DFT results

| formula | system | functional | remark | binding energy (positive if bound) relative to 3 separate atoms of interstitial H 5.1 Å into the GaN (Fermi level at the CBM of GaN) [eV] |
|---|---|---|---|---|
| a Ga vacancy with added 3 H near the interface of Al2O3 on GaN(0001) | 3.4 Å into the GaN from interface 1, the Ga face, (0001), of GaN against Al2O3 | r²SCAN | one site in one model; includes a wider rearrangement of the stack; not checked against measurements | 9.44 |